First-principles data

amorphous In-Ga-Zn-O (In:Ga:Zn = 3:1:1), In atom (with a share of the trapped electrons; neighbours O at 2.16, 2.18, 2.31 and 2.57 Å; nearest metal Zn at 2.68 Å; 2.62 Å from the defect) at an O vacancy holding one H (charge -1; as H on metal; the missing O was bonded to 2 In and 2 Zn; nearest metals Zn at 1.8 Å, Zn at 1.9 Å, In at 2.1 Å, In at 2.6 Å and Zn at 3.7 Å) / r2SCAN ΔSCF (remark: not checked against measurements; a learned potential made the glass; it may ionize in a larger cell; metals trap two of the electrons, and in HSE06 such forms are almost never as stable as charge +1; without the cell's charged background, about 0.2 eV higher per unit of positive charge) / core-level In 3d binding-energy shift (relative to its element's mean in the defect-free film) -0.69 eV
amorphous In-Zn oxide (In:Zn = 1:3), In atom (with a share of the trapped electrons; neighbours O at 2.21, 2.24 and 2.31 Å; nearest metal Zn at 2.84 Å; 2.73 Å from the defect) at interstitial H (charge -1; as a hydroxyl; nearest metals Zn at 2.3 Å, Zn at 2.4 Å, Zn at 2.4 Å, In at 2.7 Å and Zn at 2.8 Å) / HSE06 ΔSCF on r2SCAN geometries (remark: not checked against measurements; a learned potential made the glass; it may ionize in a larger cell; metals trap two of the electrons, and in HSE06 such forms are almost never as stable as charge +1; includes a lasting rearrangement of the glass; without the cell's charged background, about 0.2 eV higher per unit of positive charge) / core-level In 3d binding-energy shift (relative to its element's mean in the defect-free film) -0.73 eV
amorphous HfO2/amorphous InGaZn4O7 heterostructure, added In atom (bonded to 5 O at 2.02 to 2.22 Å; 0.6 Å into the amorphous HfO2 from the interface) at In on Hf's site (charge +1; 0.6 Å into the amorphous HfO2 from the interface) in a stack / PBEsol ΔSCF on HSE06 geometries (remark: atoms' shifts narrowly missed their lab check; one small model of the interface; includes a wider rearrangement of the stack; includes this model's interface dipole) / core-level In 3d binding-energy shift (relative to the mean line inside the amorphous InGaZn4O7 without the defect) -0.13 eV / initial-state part of the In 3d shift (relative to the mean line inside the amorphous InGaZn4O7 without the defect) -0.18 eV / final-state (screening) part of the In 3d shift (relative to the mean line inside the amorphous InGaZn4O7 without the defect) 0.05 eV
amorphous In-Ga-Zn-O (In:Ga:Zn = 10:1:1), In atom (neighbours O at 2.05, 2.09, 2.14, 2.18, 2.23 and 2.26 Å; nearest metal In at 3.06 Å; 2.78 Å from the defect) at interstitial H (charge +1; as a hydroxyl; nearest metals Zn at 2.5 Å, In at 2.7 Å, In at 2.8 Å, In at 2.8 Å and In at 3.4 Å) / r2SCAN ΔSCF (remark: not checked against measurements; a learned potential made the glass; without the cell's charged background, about 0.2 eV higher per unit of positive charge) / core-level In 3d binding-energy shift (relative to its element's mean in the defect-free film) -0.34 eV
amorphous InGaZnO4 quenched at 3 K/ps, In atom (neighbours O at 2.04, 2.08, 2.10 and 2.12 Å; nearest metal Zn at 3.16 Å; 3.95 Å from the defect) at an O vacancy (charge +2; the missing O was bonded to 3 Ga; nearest metals Ga at 1.6 Å, Ga at 2.1 Å, Ga at 2.7 Å, Ga at 2.7 Å and In at 3.2 Å) / HSE06 ΔSCF on r2SCAN geometries (remark: not checked against measurements; a learned potential made the glass; includes a lasting rearrangement of the glass; without the cell's charged background, about 0.2 eV higher per unit of positive charge) / core-level In 3d binding-energy shift (relative to its element's mean in the defect-free film) 0.33 eV
amorphous In-Ga-Zn-O (In:Ga:Zn = 2:3:1), In atom (with a share of the trapped electrons; neighbours O at 2.17, 2.18, 2.19 and 2.20 Å; nearest metal Ga at 2.63 Å; 1.56 Å from the defect) at an O vacancy (charge 0; the missing O was bonded to 1 In, 2 Ga and 1 Zn; nearest metals In at 1.6 Å, Ga at 1.7 Å, Ga at 2.3 Å, Zn at 2.8 Å and Ga at 3.4 Å) / LAK ΔSCF on r2SCAN geometries (remark: not checked against measurements; a learned potential made the glass) / core-level In 3d binding-energy shift (relative to its element's mean in the defect-free film) -0.45 eV
amorphous InGaO_x (In/Ga = 2/1), In atom (with a share of the trapped electrons; neighbours O at 2.07, 2.19, 2.25, 2.29 and 2.43 Å; nearest metal In at 2.86 Å; 2.15 Å from the defect) at an O vacancy holding one H (charge -1; as H on metal; the missing O was bonded to 3 In and 1 Ga; nearest metals In at 1.9 Å, Ga at 2.1 Å, In at 2.1 Å, In at 2.6 Å and In at 3.3 Å) / r2SCAN ΔSCF (remark: not checked against measurements; a learned potential made the glass; the structure isn't a minimum in HSE06; it may ionize in a larger cell; metals trap two of the electrons, and in HSE06 such forms are almost never as stable as charge +1; without the cell's charged background, about 0.2 eV higher per unit of positive charge) / core-level In 3d binding-energy shift (relative to its element's mean in the defect-free film) -0.56 eV
amorphous In2O3, nearest metal to an H on metal at an O vacancy holding one H (charge +1) / LAK ΔSCF on r2SCAN geometries (remark: not checked against measurements; a learned potential made the glass; without the cell's charged background, about 0.2 eV higher per unit of positive charge; some sites include a lasting rearrangement of the glass) / core-level In 3d binding-energy shift (relative to its element's mean in the defect-free film, mean over 21 sites where that is In) 0.21 eV / core-level In 3d binding-energy shift (relative to its element's mean in the defect-free film, lowest of 21 sites where that is In) -0.16 eV / core-level In 3d binding-energy shift (relative to its element's mean in the defect-free film, highest of 21 sites where that is In) 0.64 eV / core-level In 3d binding-energy shift (relative to its element's mean in the defect-free film, mean over the 8 sites where it's bonded to 4 O and 1 H) 0.29 eV / core-level In 3d binding-energy shift (relative to its element's mean in the defect-free film, mean over the 13 sites where it's bonded to 5 O and 1 H) 0.16 eV